Calculated properties

| crystal | system | functional | remark | result |
|---|---|---|---|---|
| clean Si0.5Ge0.5(001)-(2×1) with ain-plane = a_Si (ε = −2.0%) | reaction Se (adatom) + Si (top layer) → Se (top layer) + Si (adatom) (an adatom's exchange into the top layer), 2.36 nm² supercell | RPBE//r²SCAN+rVV10 | not checked against measurements; one random arrangement of the alloy | activation energy 1.64 eV; reverse barrier 1.25 eV |
| H-terminated Si0.5Ge0.5(100)-(2×1) with one H per dimer atom | etch step Cl2(g) → Cl (on a further Ge) + Cl (on a further Si), with the surface's Si-Ge parted (the first reaction of Cl2 near the Ge-Si back bond of (*Ge)(*Si)(*SiH)GeH), at a site with one Ge that starts bonded to H at 1.54, Si at 2.40, Si at 2.46 and Ge at 2.44 Å, 1.22 nm² cell | r²SCAN+rVV10 | this method missed its lab check on barriers; another bond may react more easily; one random arrangement of the alloy | E(TS) − E(adsorbed reactants) 0.36 eV; transition-state energy relative to the separated reactants 0.06 eV; reverse barrier 3.25 eV; overall activation energy (maximum energy increase from any state to any subsequent state) 0.36 eV |
| bare GaAs(110) | reaction AlMe3 → AlMe2* + Me* (dissociative adsorption), 1.35 nm² cell | RPBE//r²SCAN+rVV10 | r2SCAN+rVV10 missed its lab check on barriers | surface reaction barrier from the adsorbed reactant, E_act 0.12 eV; transition-state energy relative to the separated reactants 0.11 eV; reverse barrier 0.11 eV |
| adsorbate-free InP(110) | reaction H2 → H* + H* (dissociative adsorption), 1.47 nm² supercell | HSE06-D3(BJ)//r²SCAN+rVV10 | r2SCAN+rVV10 missed its lab check on barriers | surface reaction barrier from the adsorbed reactant, E_act 1.51 eV; transition-state energy relative to the separated reactants 1.39 eV; reverse barrier 1.30 eV; overall activation energy, largest rise from any state to a later one 1.51 eV |
| otherwise clean InN(10-10) surface | reaction H* + H* → H2(g) (recombinative desorption) at two bonded surface atoms (In-H and N-H), 1.61 nm² supercell | rev-vdW-DF2//r²SCAN+rVV10 | r2SCAN+rVV10 missed its lab check on barriers | activation energy 2.33 eV; energy barrier of the reverse surface reaction, from adsorbed products 0.66 eV |
| hydroxylated wurtzite ZnO(0001), with 5.6 bridging OH per nm² | reaction O-H* + AlMe2(OiPr) → O-AlMe(OiPr)* + CH4 (first ligand exchange), 1.08 nm² cell | rev-vdW-DF2//r²SCAN+rVV10 | r2SCAN+rVV10 missed its lab check on barriers; the polar slab has an unscreened field | transition-state energy relative to an intermediate 1.01 eV; transition-state energy relative to the separated reactants -1.82 eV; reverse activation energy from an intermediate 1.60 eV |
| bare anatase TiO2 (001) slab | etch step CH3Cl(g) → CH3 (on 1 O) + Cl (on 1 Ti), with the surface's Ti-O parted (CH3Cl breaking its C-Cl bond), 1.28 nm² supercell | RPBE//r²SCAN+rVV10 | not checked against measurements; the surface is metastable, as it has a lower form | forward activation barrier starting from the adsorbed reactant 0.93 eV; transition-state energy relative to the separated reactants 0.95 eV; reverse barrier 1.69 eV |
| Si(100) 2×1 with both atoms of every dimer bearing one H | etch step (*Si)2SiI2 + I(g) → (*Si)SiI3 + *Si• (I• breaking the Si-Si back bond; once the site has reacted with 1 HI), 1.18 nm² supercell | HSE06-D3(BJ)//r²SCAN+rVV10 with a CCSD(T) cluster correction | this method missed its lab check on barriers; a barrierless path may exist; a structure isn't fully relaxed; its electronic state is in doubt; semilocal DFT tends to lower or remove radicals' barriers | forward activation barrier starting from the adsorbed reactant 0.35 eV; reverse barrier 0.53 eV |